{"formula": "Ba5BiMo4O8F21", "sg": "P1", "xc": "r²SCAN", "heat of formation [eV per atom]": -3.1}
{"formula": "Mo₃HSF₂₃", "sg": "#107", "xc": "optB86b-vdW", "heat of formation [eV per atom]": -2.3}
{"formula": "Ba₂BiInO₆", "sg": "#225", "xc": "r2SCANh", "heat of formation [eV per atom]": -2.1}
{"formula": "BaSe₂", "sg": "#205", "xc": "r2SCAN+rVV10", "heat of formation [eV per atom]": -1.5}